[DFT (PBEsol)] trigonal Hf₆CN₂ (P3̄1m) (remark: without LO-TO splitting): highest zone-center phonon = 606 cm-1